First-principles data

MACE-MPA-0 (machine-learned potential) gives monoclinic ordered Ga$_{0.5}$Al$_{0.5}$N [Cm] a formation energy of -1.0 eV per atom.
GGA-PBEsol gives rhombohedral SrPbSSe [R3m] (remark: without LO-TO splitting) a highest zone-center phonon frequency of 203 cm⁻¹.
HSE predicts that tetragonal Cs$_2$Na$_2$Mg$_4$Sb$_3$As [I4mm] has a volume of 33 Å³ per atom.
r²SCAN predicts that tetragonal Ga$_2$CS [I$\bar{4}$2d] (lattice fixed to that of Al$_2$CS) (remark: doubtful) has an elastic constant C11 of 206.8 GPa, an elastic constant C12 of 100.3 GPa, an elastic constant C13 of 107.7 GPa, an elastic constant C33 of 197.5 GPa, a Poisson's ratio (Hill average) of 0.271 and a longitudinal speed of sound in a polycrystal of 6.879 km/s.
GGA-PBEsol gives triclinic CuAg$_3$Zn$_2$Si$_2$S$_8$ [P1] (uniaxial [010] strain of +2%) a hole mass (harmonic mean over directions) of 0.751 m_e, an energy relative to the unstrained cell of 1.603 meV/atom and a uniaxial stress, positive in tension of 1.371 GPa.
rev-vdW-DF2 gives trigonal GeSn$_3$S$_6$Te$_2$ [P3m1] (+3.38% [11$\bar{2}$0]/[1$\bar{1}$00] shear strain) (remark: doubtful: the average over energy may be far from the value at the Fermi level itself, and can even change the other way) a density of states within about 0.4 eV of the Fermi level of 0.350 states/eV per atom.
MACE-MPA-0 (machine-learned potential) predicts that MoPdSi [Pnma] (remark: doubtful: it relaxed to a cell whose proportions differ from the given one's by over 8%; without LO-TO splitting) has a highest zone-center phonon frequency of 331 cm⁻¹.
GGA-PBE gives orthorhombic TaMnP [Pnma] a largest spin moment on one atom of 0.420 μB.
r²SCAN predicts that rhombohedral CsLaS$_2$ [R$\bar{3}$m] (+0.8% (11$\bar{2}$0) biaxial strain) has an energy relative to the unstrained cell of 0.967 meV/atom and a mean in-plane stress, positive in tension of 0.630 GPa.
r²SCAN predicts that tetragonal ZrPt$_2$Mg [P4$_2$/mmc] has a volume of 17 Å³ per atom.
r2SCAN+D3(BJ) gives monoclinic CuPtI$_6$ [C2/m] a density of 6.444 g/cm³, a mean distance to the nearest neighbour of 2.662 Å, a lattice constant a of 7.086 Å, a lattice constant b of 11.44 Å, a lattice constant c of 7.081 Å and a β of the conventional cell of 113.7 °.
r²SCAN predicts that orthorhombic V$_3$B$_4$ [Immm] (+1.5% [001]/[010] shear strain) has a mean distance to the nearest neighbour of 1.948 Å, a shortest distance from V to its first shell of neighbours of 2.197 Å and a longest distance from V to its first shell of neighbours of 2.366 Å.
DD-RSH-CAM gives orthorhombic GaAlPAs [Pmm2] (+0.75% (100) biaxial strain) a calculated band gap of 1.8 eV.
BLYP predicts that rhombohedral KPdF$_6$ [R$\bar{3}$m] (uniaxial [1$\bar{1}$00] strain of -3.6%) has a density of states within about 0.2 eV of the Fermi level of 1.063 states/eV per atom.
r²SCAN gives orthorhombic Zn$_5$CdSiO$_8$ [Immm] a median energy of the optical transitions of 9.105 eV.
GGA-PBEsol predicts that Sc3MnPd4 [P4/mmm] has a density of states within about 0.2 eV of the Fermi level of 0.821 states/eV per atom, a spin polarisation near the Fermi level of -21.16 % and a largest spin moment on one atom of 3.173 μB.
optB88-vdW predicts that rhombohedral LaTlTe$_2$ [R$\bar{3}$m] has a hole mass (harmonic mean over directions) of 0.256 m_e, a shear modulus (Hill average) of 17.37 GPa, a Young's modulus (Hill average) of 43.84 GPa, an elastic constant C11 of 54.55 GPa and an elastic constant C12 of 15.84 GPa.
HSE gives tetragonal In$_3$Ga$_2$P$_4$As [I$\bar{4}$m2] (pressurized to 1.5 GPa) a change in volume of -2.057 %.
GGA-PBEsol gives cubic BaSrTaNbO$_6$ [F$\bar{4}$3m] a formation energy of -3.0 eV per atom.
HSE06+D3 gives monoclinic C$_3$H$_9$ClSi [P2$_1$/m] (+3% (100) biaxial strain, out-of-plane dimension fixed) (remark: doubtful) a hole mass (harmonic mean over directions) of 2.547 m_e.
r²SCAN gives monoclinic ordered In$_{0.75}$Al$_{0.25}$Sb [P2/m] a volume of 27 Å³ per atom.
r²SCAN gives monoclinic Ba$_2$SnTe$_3$ [C2/c] (pressurized to 3 GPa) a volume of 38 Å³ per atom.
PBEsol+DMFT predicts that tetragonal NiCuZn$_2$Se$_4$ [I$\bar{4}$2m] has a largest lasting moment of a d shell in the paramagnet of 0.497 μB, a largest instantaneous moment of a d shell of 1.162 μB and a mass enhancement of the quasiparticles of 1.513.
PET-OMat-S (machine-learned potential) predicts that tetragonal Cu$_5$AgP [P4/mmm] has a formation energy of 0.0 eV per atom.